the reaction MoO2I2* → MoOI2* + O* on Mo(321) precovered with 5.4 Si per nm², 1.11 nm² cell / harmonic transition-state theory on RPBE//rev-vdW-DF2 (remark: may be too fast, as any rise to the separated fragments isn't counted) / base-10 logarithm of the reactive sticking coefficient at 300 °C 0.0
reaction Ir(C2H4)2(Cp)* → Ir(C2H4)2* + (Cp)* on Ir(111) precovered with 5.6 NH per nm², surface cell area 1.61 nm² / harmonic transition-state theory on r2SCAN+rVV10//rev-vdW-DF2 (remark: the same calculation in rev-vdW-DF2 missed its lab check on clean surfaces' barriers; counts from the reactant's rearranged layer; the search may have missed a lower arrangement of the layer; a lower path, on which other bonds change too, may exist; the saddle is mainly another motion than the bond's breaking; may be too fast, as any rise to the separated fragments isn't counted) / log10 of the reactive sticking probability at 300 °C, assuming no blocking by the layer -11.9
reaction NiCp(NO)* → Ni(Cp)* + NO* on Ni/Si-terminated NiSi(111) precovered with 2.6 Si per nm², surface cell area 1.16 nm² / harmonic transition-state theory on rev-vdW-DF2 (remark: this method missed its lab check on clean surfaces' barriers; may be too fast, as any rise to the separated fragments isn't counted) / base-10 logarithm of the reactive sticking coefficient at 300 °C 0.0
Ru(acac)3* → Ru(CH3C(O)CHC(CH2)O)(acac)2* + H* on CO-modified Ru(10-15) (CO coverage 5.9 nm⁻²), 1.69 nm² cell, acac: acetylacetonate / harmonic transition-state theory on RPBE//rev-vdW-DF2 (remark: any barrier to entering the layer is left out; may be too fast, as any rise to the separated fragments isn't counted) / log10 of the reactive sticking probability at 300 °C, assuming no blocking by the layer -32.1
the reaction SiH2Cl2* → SiH2Cl* + Cl* on Rh(100) / harmonic transition-state theory on RPBE//rev-vdW-DF2 (remark: it probably has a faster way to split; no saddle was found on the path; a reactant or product has no intact minimum; further bonds break past the saddle) / base-10 logarithm of the reactive sticking coefficient at 300 °C -6.6
surface Al(CH3)2Cl splitting into Al(CH3)Cl and CH3, all adsorbed, on Al/Sc-terminated Al3Sc(111) precovered with 3.0 C5H5 (Cp) per nm², surface cell area 2.03 nm² / harmonic transition-state theory on RPBE//rev-vdW-DF2 (remark: the surface itself rearranges; may include a further rebuilding of the surface; any barrier to entering the layer is left out; may be too fast, as any rise to the separated fragments isn't counted) / log10 of the reactive sticking probability at 300 °C, assuming no blocking by the layer -20.1
SiH2Cl2* dissociation to SiHCl2* + H* over I-precovered (5.9 nm⁻²), Si-terminated C54-TiSi2(111), surface cell area 1.36 nm² / harmonic transition-state theory on rev-vdW-DF2 (remark: this method missed its lab check on clean surfaces' barriers; the layer has a lower arrangement that the search missed; the surface itself rearranges; counts from the reactant's rearranged layer; the top may be too high, as its layer is in a higher form than the reactant's) / log10 of the reactive sticking probability at 300 °C, assuming no blocking by the layer -10.9
the reaction SiH3N(CH3)2* → N(CH3)2* + SiH3* on Ni-terminated δ-Ni2Si(100) (axes b < a < c) precovered with 5.7 Cl per nm², 1.05 nm² cell / harmonic transition-state theory on rev-vdW-DF2 (remark: this method missed its lab check on clean surfaces' barriers; the layer rearranges into a higher form than its reference, and a lower one may exist; may be too fast, as any rise to the separated fragments isn't counted) / log10 of the reactive sticking probability at 300 °C, assuming no blocking by the layer 0.0
MoOCl4(ads) → MoOCl3(ads) + Cl(ads) on MoSi2(112) (tetragonal, Si termination, I precoverage 5.6 nm⁻²), surface cell area 1.24 nm² / harmonic transition-state theory on optB88-vdW//rev-vdW-DF2 (remark: the same calculation in rev-vdW-DF2 missed its lab check on clean surfaces' barriers; the surface itself rearranges; the layer rearranges into a higher form than its reference, and a lower one may exist; the search may have missed a lower arrangement of the layer; any barrier to entering the layer is left out; may be too fast, as any rise to the separated fragments isn't counted) / log10 of the reactive sticking probability at 300 °C, assuming no blocking by the layer 0.0
reaction Ru(C6H6)(chd)* → Ru(C6H6)* + chd* on Al-terminated RuAl(100) precovered with 4.3 C2H5 per nm², 1.61 nm² cell, chd: 1,3-cyclohexadiene / harmonic transition-state theory on RPBE//rev-vdW-DF2 (remark: only an estimate, as no saddle converged; may be too fast, as any rise to the separated fragments isn't counted) / log10 of the reactive sticking probability at 300 °C, assuming no blocking by the layer -77.9
the reaction CoCp(CO)2* → Co(CO)2* + (Cp)* on Si-terminated CoSi2(111) precovered with 2.0 (Cp) per nm², 1.49 nm² cell / harmonic transition-state theory on r2SCAN+rVV10//rev-vdW-DF2 (remark: the same calculation in rev-vdW-DF2 missed its lab check on clean surfaces' barriers; the layer rearranges into a higher form than its reference, and a lower one may exist; the search may have missed a lower arrangement of the layer; any barrier to entering the layer is left out; DFT didn't follow the whole path; may be too fast, as any rise to the separated fragments isn't counted) / log10 of the reactive sticking probability at 300 °C, assuming no blocking by the layer -8.0
the reaction TiCpCl3* → TiCpCl2* + Cl* on Al-terminated γ-TiAl(110) precovered with 7.3 CH3 per nm², 1.37 nm² cell / harmonic transition-state theory on optB88-vdW//rev-vdW-DF2 (remark: the same calculation in rev-vdW-DF2 missed its lab check on clean surfaces' barriers; the surface itself rearranges; counts from the reactant's rearranged layer; any barrier to entering the layer is left out; may be too fast, as any rise to the separated fragments isn't counted) / log10 of the reactive sticking probability at 300 °C, assuming no blocking by the layer -5.8
SiF4* → SiF3* + F* on Ru/Si-terminated RuSi(110) (CsCl-type) with 12.3 F per nm² already adsorbed, surface cell area 0.97 nm² / harmonic transition-state theory on rev-vdW-DF2 (remark: this method missed its lab check on clean surfaces' barriers; the layer has a lower arrangement that the search missed; the surface itself rearranges; counts from the reactant's rearranged layer; may include a further rebuilding of the surface) / log10 of the reactive sticking probability at 300 °C, assuming no blocking by the layer -19.1
SiH2Cl2* → SiH2Cl* + Cl* on F-precovered, Si-terminated NbSi2(10-12) (16.3 F/nm²), surface cell area 1.53 nm² / harmonic transition-state theory on r2SCAN+rVV10//rev-vdW-DF2 (remark: the same calculation in rev-vdW-DF2 missed its lab check on clean surfaces' barriers; the layer has a lower arrangement that the search missed; the barrier may be far too high, as the path may not begin at the reactant's lowest pose; the surface itself rearranges; counts from the reactant's rearranged layer; the top may be too high, as its layer is in a higher form than the reactant's; may include a further rebuilding of the surface) / log10 of the reactive sticking probability at 300 °C, assuming no blocking by the layer -53.0
the reaction AlI3* → AlI2* + I* on Al/Ni-terminated NiAl(110) precovered with 2.4 acac per nm², 1.64 nm² cell, acac: acetylacetonate / harmonic transition-state theory on r2SCAN+rVV10//rev-vdW-DF2 (remark: the same calculation in rev-vdW-DF2 missed its lab check on clean surfaces' barriers; the saddle has no imaginary mode on a rigid slab; DFT didn't follow the whole path; may be too fast, as any rise to the separated fragments isn't counted) / log10 of the reactive sticking probability at 300 °C, assuming no blocking by the layer 0.0
the reaction WOCl4* → WOCl3* + Cl* on Si-terminated tetragonal WSi2(112) precovered with 7.2 H per nm², 1.24 nm² cell / harmonic transition-state theory on rev-vdW-DF2 (remark: this method missed its lab check on clean surfaces' barriers; the layer rearranges into a higher form than its reference, and a lower one may exist; any barrier to entering the layer is left out; DFT didn't follow the whole path; may be too fast, as any rise to the separated fragments isn't counted) / log10 of the reactive sticking probability at 300 °C, assuming no blocking by the layer 0.0